Computed values

| Crystal | Case | Functional | Remark | net QTAIM charge on the adsorbate [e] | Adsorption-induced work function change [eV] | Wavenumber of the stiffest harmonic adsorbate mode [cm-1] |
|---|---|---|---|---|---|---|
| BH2/Ir(211) with 1.6 acac nm⁻² preadsorbed | 1.82 nm² cell, acac: acetylacetonate | rev-vdW-DF2 | the layer rearranges into a lower form than its reference; an adsorbed state may be short-lived; the search may have missed a lower arrangement of the layer | 0.09 | -0.03 | 1731 |